At the r²SCAN+rVV10 level, the band of the O-H stretch of hydrogen-bonded OH bonded to Si (the higher in wavenumber of 2 such; one mode per cell) at the reacting site before the step O-H* + O-SiH3* → (O)2SiH2* + H2 (earlier: SiH3(NiPr2) binds at O-H and loses NiPr2 as HNiPr2) on amorphous SiO₂ slab bearing 4.1 OH per square nanometer of surface (computational cell 1.5 nm² in area) (remark: not checked against measurements; one small patch, and a learned potential made the glass) shows an IR intensity per cell with the field normal to the surface of 16 km/mol.

According to LAK on r²SCAN geometries, an O atom (bonded to 1 In and 2 Ga; 2.50 Å from the defect) at an O vacancy holding two H (charge +2; as one H on metal and a hydroxyl; the missing O was bonded to 3 In and 1 Ga; nearest metals In at 2.1 Å, In at 2.2 Å, Ga at 2.3 Å, In at 2.4 Å and Ga at 3.4 Å) in a-InGaZnO₄ (remark: such values missed their lab check; a learned potential made the glass) has a ¹⁷O quadrupole coupling C_Q (eQV_zz/h) of 6.03 MHz.